the reaction SiH2Cl2* → SiH2Cl* + Cl* on Ni/Si-terminated NiSi(111) precovered with 1.7 CH2CHCH2 per nm², 1.16 nm² cell
functional: optB88-vdW//rev-vdW-DF2
remark: the same calculation in rev-vdW-DF2 missed its lab check on clean surfaces' barriers; the saddle is mainly another motion than the bond's breaking
activation barrier from the adsorbed reactant: 0.17 eV
reverse activation barrier from the separately adsorbed products: 1.55 eV

the gas-phase dissociative ionization e⁻ + [AlI3]2 → AlI3⁺ + AlI3 + 2 e⁻
functional: CCSD(T)//ωB97X-D3(BJ)
remark: not checked against measurements
thermochemical threshold energy at 0 K: 10.37 eV

B3-type GaN with cation-site occupancies of 8.33% Be and 8.33% Sn, stress-free, one quasi-random Ga40Be4Sn4N48 cell
functional: DFT-PBEsol
remark: not checked against measurements
lattice constant a: 4.493 Å

cleavage of the Y–O bond by aqueous HF2⁻ in the Y(OH)2(H2O)-OY(OH)2(H2O) cluster model of Y2O3, 3 further explicit waters, etchant at 1 mol/L, a path on which the metal first binds the new group
functional: PBE0-D3(BJ)/SMD//B3LYP-D4
remark: this method missed its lab check; includes the metal's uptake of water; the metal may hold too few waters; forms with a further bridge, which can be much lower, were left out
Gibbs energy of the first transition state relative to the separated reactants (Y-F forms, 25 °C): -44.8 kJ/mol
Gibbs energy of the second transition state relative to the separated reactants (Y-F forms, 25 °C): -67.4 kJ/mol

(0001) face of beta-Si3N4 carrying 6.0 OH and 6.0 NH groups per square nanometer, etch step (*N)2(*NH)Si(OH) + HF(g) + NH3(g) → (*N)2SiF(OH)···*NH2 + NH3(g) (HF adding across the Si-N back bond (to *NH), with NH3 as the proton's relay), 1.50 nm² cell
functional: HSE06-D3(BJ)//r2SCAN+rVV10 with a CCSD(T) cluster correction
remark: r2SCAN+rVV10 missed its lab check on barriers; a higher saddle may lie on the way; a lower path may exist; the saddle covers only a later part of the step; the surface is metastable, as it has a lower form
transition-state energy (relative to the separated reactants): 0.32 eV

the reaction Ta(NH3)(Cp)* → Ta(Cp)* + NH3* on N-terminated ε-TaN(10-11)
functional: harmonic transition-state theory on RPBE//rev-vdW-DF2
remark: the barrier may be far too high, as the path may not begin at the reactant's lowest pose
log10 of the forward rate constant in s⁻¹ (200 °C): 11.9
log10 of the forward rate constant in s⁻¹ (300 °C): 12.4
log10 of the forward rate constant in s⁻¹ (400 °C): 12.8
log10 of the backward rate constant in s⁻¹ (300 °C, per site at unit coverages): 0.6

bare (001) surface of β-Mo2N, etch step CH3F(g) → CH3 (on 1 Mo) + F (on 1 Mo) (CH3F breaking its C-F bond), 1.44 nm² cell
functional: r2SCAN+rVV10
remark: not checked against measurements; its electronic state is in doubt; r2SCAN+rVV10's magnetism here may be an artefact; the surface is metastable, as it has a lower form
adsorption energy before reaction (negative if bound): -0.58 eV

α-cristobalite SiO2(101) with 4.9 single silanols per nm², band of the Si-O stretch of OH bonded to Hf and Si (mixed with the torsion of OH bonded to Si; 2 modes per cell) at the reacting site before the step Hf-O-H* + Hf(NMe2)4 → Hf-O-Hf(NMe2)3* + HNMe2 (earlier: HfCl4 binds at O-H and loses Cl as HCl, then H2O replaces the grafted group's Cl with OH, releasing HCl (three times)), 1.6 nm² cell
functional: r2SCAN+rVV10
remark: such values missed their lab check in r2SCAN+rVV10
harmonic wavenumber (intensity-weighted mean): 843 cm-1
harmonic wavenumber with D in place of H: 720 cm-1

wurtzite GaN in P63mc, interstitial Pt, charge +3, spin 1/2, about C1 symmetry, nucleus: N with 4 Ga at 1.96 to 2.03 Å and 1 Pt at 2.39 Å, 2.39 Å from the atom with the most spin
functional: DFT-HSE06
remark: this charge is never the stable one
isotropic ¹⁴N hyperfine coupling a: 38.1 MHz
axial ¹⁴N hyperfine coupling b (A∥ = a + 2b): 11.5 MHz
net spin on the atom (in its Voronoi cell): 0.220 electrons
net s spin on the atom (in its PAW sphere): 0.015 electrons
net p spin on the atom (in its PAW sphere): 0.156 electrons

the first transition state in the aqueous cleavage of the Si-O bond of SiF3-OSiH3 (a cluster model of SiO2) by H2O2 (keeping its O-O bond), 3 further explicit waters, etchant at 1 mol/L, associative path; at this point: Si-O forms
functional: ωB97M-V/SMD//B3LYP-D4
Si-O Wiberg bond order (bond to the leaving group): 0.77
intrinsic atomic orbital charge on the central Si: 2.07 e
intrinsic atomic orbital charge on the leaving O: -1.02 e
Si-O Wiberg bond order (forming bond): 0.23

pristine α-Al2O3(0001), band of the Al-O stretch of O bonded to two Al and Hf (mixed with the Al-O stretch of O bonded to three Al and Hf; one mode per cell) at the reacting site before the step HfCl3* → HfCl2* + Cl* (earlier: HfCl4 dissociates at its bond to Cl), 1.4 nm² cell
functional: DFT-PBEsol
remark: not checked against measurements; other bonds also changed, which the equation doesn't show; less sure, as it couples to atoms that were held
infrared intensity (per cell, field normal to the surface): 51 km/mol

reaction Si3H8* → SiH3SiH2* + SiH3* on Si-terminated tetragonal MoSi2(112) precovered with 5.6 I per nm², 1.24 nm² cell
functional: RPBE//rev-vdW-DF2
remark: the barrier may be far too high, as the path may not begin at the reactant's lowest pose; the surface itself rearranges; the layer rearranges into a higher form than its reference, and a lower one may exist; the search may have missed a lower arrangement of the layer; only an estimate, as no saddle converged
energy of the transition state relative to the gas-phase reactant: 4.31 eV
energy of the transition state less that on the clean surface, both relative to the gas: 3.27 eV

cubic ordered Ga0.875Al0.125As in #216, W incorporated on the Ga sublattice (W_Ga), an ordered alloy, on the 4a site with 4 As neighbours at a mean 2.46 Å
functional: DFT-r2SCAN
remark: this charge state isn't settled
Bader charge of the W atom (defect charge 0): 0.87 e

m-HfO2(001) on a-SiO2, Si atom (bonded to 3 O at 1.60 to 1.63 Å and 1 Si at 2.37 Å; 1.3 Å from the defect's centre; 4.0 Å into the amorphous SiO2 from the interface) at an O vacancy (charge 0; 4.6 Å into the amorphous SiO2 from the interface) in a stack
functional: r2SCAN ΔSCF on HSE06 geometries
remark: atoms' shifts narrowly missed their lab check; one small model of the interface; the frozen core made Si's shifts 12% too large in test molecules
core-level Si 2p binding-energy shift (relative to the same atom without the defect): -0.79 eV

amorphous In-Ga-Zn oxide (In:Ga:Zn = 2:1:3), 10 non-hydroxyl O atoms (those within 4 Å of the defect) at interstitial H (charge -1; as a hydroxyl; nearest metals Zn at 2.5 Å, Zn at 2.5 Å, In at 2.7 Å, Ga at 2.7 Å and Zn at 3.2 Å)
functional: DFT-r2SCAN
remark: not checked against measurements; a learned potential made the glass; it may ionize in a larger cell; metals trap two of the electrons, and in HSE06 such forms are almost never as stable as charge +1; without the cell's charged background, about 0.2 eV higher per unit of positive charge
mean initial-state O 1s binding-energy shift (relative to the same atoms without the defect): -0.16 eV

homoepitaxial Pt adatom at a close-packed step on Pt(100)
functional: r2SCAN+rVV10
remark: the program warned about an electronic state
energy at the step's foot relative to the terrace: -0.170 eV